DFT results

crystal & space group & functional & result \\
\hline
monoclinic Ba$_{2}$Pd$_{2}$In$_{3}$ & C2/m, no. 12 & r2SCAN meta-GGA & nearest neighbours (Pd–In) 2.77 Å; nearest neighbours (Ba–Pd) 3.29 Å \\
orthorhombic MgRhGe$_{2}$ & Cmcm, no. 63 & r2SCAN meta-GGA & nearest neighbours (Rh–Ge) 2.55 Å; nearest neighbours (Mg–Rh) 2.62 Å \\
vanadocene (C$_{10}$H$_{10}$V) & - & r2SCAN+rVV10 & nearest neighbours (C–H) 1.08 Å; nearest neighbours (V–C) 2.26 Å \\
rhombohedral Rb$_{3}$Sc$_{3}$TiSe$_{8}$ & R$\bar{3}$m, no. 166 & r2SCAN+rVV10 & nearest neighbours (Ti–Se) 2.61 Å; nearest neighbours (Sc–Se) 2.70 Å; nearest neighbours (Rb–Se) 3.36 Å \\
orthorhombic BiMnSe$_{2}$Br & Pnma, no. 62 & r2SCAN+rVV10 & nearest neighbours (Mn–Se) 2.63 Å; nearest neighbours (Mn–Br) 2.68 Å; nearest neighbours (Bi–Se) 2.72 Å \\
monoclinic C$_{10}$H$_{6}$ClNO$_{2}$ & P2$_{1}$/c, no. 14 & r2SCAN+rVV10 & nearest neighbours (C–H) 1.08 Å; nearest neighbours (C–O) 1.22 Å; nearest neighbours (C–N) 1.32 Å; nearest neighbours (C–C) 1.36 Å; nearest neighbours (C–Cl) 1.74 Å \\
YBiOSe2 & P4/nmm & r2SCAN+rVV10 & nearest neighbours (Y–O) 2.27 Å; nearest neighbours (Bi–Se) 2.64 Å \\
rhombohedral Cs$_{2}$HgP$_{2}$S$_{6}$ & R$\bar{3}$m, no. 166 & r2SCAN+rVV10 & nearest neighbours (P–S) 2.02 Å; nearest neighbours (Hg–S) 2.77 Å; nearest neighbours (Cs–S) 3.51 Å \\
monoclinic SrHCl$_{3}$ & P2$_{1}$/c, no. 14 & r2SCAN meta-GGA & nearest neighbours (H–Cl) 1.35 Å; nearest neighbours (Sr–Cl) 2.92 Å \\
orthorhombic La$_{3}$Zn$_{9}$Ga$_{2}$ & Immm, no. 71 & r2SCAN meta-GGA & nearest neighbours (Zn–Zn) 2.54 Å; nearest neighbours (Zn–Ga) 2.55 Å; nearest neighbours (La–Zn) 3.13 Å \\
V2WMo3 & Cmmm & r2SCAN meta-GGA & nearest neighbours (V–Mo) 2.66 Å; nearest neighbours (W–Mo) 2.68 Å \\
Mn2Pd3Zn & P2/m & r2SCAN meta-GGA & nearest neighbours (Pd–Zn) 2.64 Å; nearest neighbours (Mn–Pd) 2.68 Å \\
orthorhombic LiSmSn$_{2}$ & Cmcm, no. 63 & r2SCAN meta-GGA & nearest neighbours (Li–Sn) 2.48 Å; nearest neighbours (Sm–Sn) 3.39 Å \\
trigonal RhSi$_{2}$O(PO$_{4}$)$_{3}$ & P321, no. 150 & r2SCAN meta-GGA & nearest neighbours (P–O) 1.50 Å; nearest neighbours (Si–O) 1.59 Å; nearest neighbours (Rh–O) 2.02 Å \\
tetragonal Y$_{5}$Ir$_{2}$Ge & I4/mcm, no. 140 & r2SCAN meta-GGA & nearest neighbours (Y–Ir) 2.86 Å; nearest neighbours (Y–Ge) 3.22 Å \\
orthorhombic Sc$_{2}$Pt$_{3}$Al$_{5}$ & Cmc2$_{1}$, no. 36 & r2SCAN meta-GGA & nearest neighbours (Pt–Al) 2.48 Å; nearest neighbours (Sc–Pt) 2.71 Å; nearest neighbours (Sc–Al) 2.93 Å \\